First-principles data

Task: estimate the PBEsol+D3 result for the (10-10) face of MgSrSe2 [#166] (9.5 Å thick) (remark: doubtful: the cells may differ in a second way, such as a distortion that only some of them made, so their differences needn't come from the stated change).
Answer: calculated E_gap 0.86 eV